Computed values

With rev-vdW-DF2, we obtain for Ta(CH3O)3N adsorbed on the nitrogen-terminated (10-11) face of epsilon-phase TaN a shortest bond from adsorbate Ta to surface N of 2.13 Å, a shortest bond from adsorbate Ta to surface Ta of 2.73 Å, a shortest bond from adsorbate O to surface Ta of 2.07 Å, a shortest bond from adsorbate N to surface Ta of 2.05 Å, a longest Ta-O bond length within the adsorbate of 2.26 Å and a longest C-O bond length within the adsorbate of 1.44 Å.